First-principles data

Formula; Space group; Case; Functional; Remark; net magnetization [Bohr magnetons per atom]; expt.
CaRu2HfO6; R32, no. 155; -; DFT (PBE); -; 0.20; -
manganese chloride; Fm-3m, no. 225; -; HSE06 hybrid DFT; not the ground state; 1.67; -
FeCo2PdNi4; P-4m2, no. 115; -; DFT (PBEsol); -; 1.11; -
Ag2MnVF7; Imma, no. 74; -; r2SCAN meta-GGA; -; 0.64; -
FeCoO2; P-3m1, no. 164; -; r2SCAN meta-GGA; -; 1.75; -
V4Ni4SnSi3; P-43m; -2.4% uniaxial strain along [111], other dimensions held; DFT (PBE); -; 0.32; -
V4AlSe8; F-43m, no. 216; at the lattice parameters of V4AlS8; DFT (PBE); -; 0.37; -
ZrVSi2; Pmmm, no. 47; at the lattice parameters of ZrHfSi2; DFT (PBE); -; 0.11; -
Fe6CoNi5; P4/mmm, no. 123; -; DFT (PBEsol); -; 1.68; -
TiCoIrAl; P4mm, no. 99; -; DFT (PBEsol); -; 0.23; -
AlB2-type chromium diboride; -; P = 16 GPa; DFT (PBE); -; 0.25; -
Sr2CoMoO6; Fm-3m, no. 225; -; DFT (PBE); -; 0.30; -
CrPO5; P4/n, no. 85; at the lattice parameters of MoPO5; DFT (PBEsol); -; 0.14; -
Heusler Co2MnSi; Fm-3m; -; LAK; -; 1.25; saturation moment per atom = 1.24 μB (L2_1)
SrEu; Cmmm, no. 65; +1.5% shear, axes [010] and [001]; r2SCAN meta-GGA; -; 0.00; -
BiCrMoO6; P4_2nm, no. 102; -; PBE+U; -; 0.33; -